Simulation summary

| Crystal | Symmetry | Case | Theory | Remark | ΔE relative to Pmm2 [meV per atom] |
|---|---|---|---|---|---|
| Pb₂ZrTiO₆ (lead zirconate titanate 50/50) | Pmm2 | Pm before optimization | DFT-PBEsol | - | -0.02 |
| Ta₂O₅ (ditantalum pentoxide) | Cmmm | - | LAK | doubtful: it includes the strain energy of another functional's geometry | -31.17 |